DFT results

orthorhombic TiZrSrBaO6 (space group Pmm2) | PBEsol | mean distance from Sr to its 12 nearest neighbours 2.872 Å